formula	case	method	remark	⁷¹Ga NMR quadrupolar coupling parameter C_Q [MHz]	asymmetry ηQ of the quadrupole coupling tensor
low-density non-crystalline InGaZnO4 (mass density 5.24 g/cm³)	Ga atom (bonded to 4 O; 3.33 Å from the defect) at an O vacancy (charge +2; the missing O was bonded to 2 In and 2 Zn; nearest metals Zn at 2.3 Å, In at 2.5 Å, Zn at 3.1 Å, Ga at 3.3 Å and In at 3.3 Å)	DFT (r2SCAN)	such values missed their lab check; a learned potential made the glass	13.7	0.22